Computed values

am-InGaZnO₄, In atom (bonded to 6 O at 2.12 to 2.29 Å), melt-quench model no. 4, without defects / LAK on r²SCAN geometries (remark: such values missed their lab check, which had only other elements; a learned potential made the glass) / ¹¹⁵In NMR quadrupolar coupling parameter C_Q 130 MHz